Simulation summary

Zr6PtSi2 (P-62m) by r2SCAN meta-GGA => D(EF) 0.86 per eV per atom
La2Cu5Ga3 (Ibam) by r2SCAN meta-GGA => D(EF) 0.72 per eV per atom
YZr6Sn4 (R-3m) by r2SCAN meta-GGA => D(EF) 0.83 per eV per atom
La2Au7Al12 (P-3) by r2SCAN meta-GGA => D(EF) 0.33 per eV per atom